Ti$_{2}$WIn (Fm$\bar{3}$m, #225) by r²SCAN => total magnetic moment per atom 0.00 μB per atom
Pu$_{2}$Pt$_{3}$Ga (R$\bar{3}$m, #166) by PBE => total magnetic moment per atom 1.86 μB per atom
MgGa4 (I4/m) by PBE => total magnetic moment per atom 0.00 μB per atom
Ba$_{4}$Bi$_{2}$O (I4mm, #107) by r²SCAN+rVV10 => total magnetic moment per atom 0.00 μB per atom
TaIrBe (Pnma, #62) by PBEsol => total magnetic moment per atom 0.00 μB per atom
K2PdH2 (Immm) by PBE => total magnetic moment per atom 0.00 μB per atom
Pd2IrSb (F-43m) by r²SCAN => total magnetic moment per atom 0.00 μB per atom
YZnSn2 (P4/nmm) by r²SCAN => total magnetic moment per atom 0.00 μB per atom
Y4Th3Te12 (C2/m) by r²SCAN+rVV10 => total magnetic moment per atom 0.00 μB per atom
MnFeO$_{3}$ (P1, #1) by r²SCAN => total magnetic moment per atom 0.00 μB per atom
LuRu$_{2}$B$_{6}$ (Immm, #71) by PBE => total magnetic moment per atom 0.00 μB per atom
NaLiTe (Pnma, #62) by HSEsol => total magnetic moment per atom 0.00 μB per atom
rhombohedral KNbO$_{3}$ by PBE => total magnetic moment per atom 0.00 μB per atom
beta-HfNI by PBE => total magnetic moment per atom 0.00 μB per atom
CaTaO$_{3}$ (Pnma, #62) by r²SCAN => total magnetic moment per atom 0.00 μB per atom
Na$_{2}$CoTiO$_{4}$ (Imma, #74) by r²SCAN => total magnetic moment per atom 0.00 μB per atom
Mn2SnS4 (Cmmm) by r²SCAN+rVV10 => total magnetic moment per atom 0.00 μB per atom
Mn$_{3}$P$_{2}$ (P$\bar{4}$m2, #115) by r²SCAN => total magnetic moment per atom 1.00 μB per atom
NaAlS$_{2}$ (Pna2$_{1}$, #33) by HSE06 => total magnetic moment per atom 0.00 μB per atom
Cd$_{2}$Mn$_{3}$O$_{8}$ (C2/m, #12) by PBEsol => total magnetic moment per atom 0.23 μB per atom
FrMnF$_{3}$ (R$\bar{3}$m, #166) by r²SCAN+U => total magnetic moment per atom 0.00 μB per atom
Ag$_{2}$CdI$_{4}$ (I$\bar{4}$, #82) by r²SCAN+rVV10 => total magnetic moment per atom 0.00 μB per atom
Ca$_{3}$Cu$_{3}$ZnGa (Cmc2$_{1}$, #36) by PBE => total magnetic moment per atom 0.00 μB per atom
NbNi$_{2}$Si$_{2}$ (I4/mmm, #139) by r²SCAN+rVV10 => total magnetic moment per atom 0.00 μB per atom
MgSb2O6 (P-31m) by HSE06 => total magnetic moment per atom 0.00 μB per atom
Cu4NiTiSe4 (#5) by r²SCAN+rVV10 => total magnetic moment per atom 0.00 μB per atom
MnPdO$_{3}$ (Fddd, #70) by r²SCAN+U => total magnetic moment per atom 0.00 μB per atom
BiCdO$_{2}$Cl (Cmcm, #63) by r²SCAN+rVV10 => total magnetic moment per atom 0.00 μB per atom
DyNiGe3 (Cmmm) by r²SCAN (remark: 4f moments left out) => total magnetic moment per atom 0.00 μB per atom
RbFeI$_{4}$ (P$\bar{1}$, #2) by r²SCAN+U+rVV10 => total magnetic moment per atom 0.00 μB per atom
HSi2O3Cl (P3) by optB86b-vdW => total magnetic moment per atom 0.00 μB per atom
UMn$_{4}$P$_{2}$ (P4$_{2}$/mnm, #136) by r²SCAN+rVV10 => total magnetic moment per atom 0.00 μB per atom